{"compound": "trigonal VNb3S4Se4", "space_group": "P-3m1", "method": "PBE+D3(BJ)", "density [g/cm³]": 5.630, "mean distance to the nearest neighbour [Å]": 2.491, "lattice constant a [Å]": 3.344, "lattice constant c [Å]": 23.57, "mean distance from the Nb site to its 6 nearest neighbours [Å]": 2.508}
{"compound": "PbBe3O4", "space_group": "P-62c", "method": "DFT-PBE", "density [g/cm³]": 5.833, "mean distance to the nearest neighbour [Å]": 1.725, "lattice constant a [Å]": 4.637, "mean distance from the Pb site to its 17 nearest neighbours [Å]": 2.896}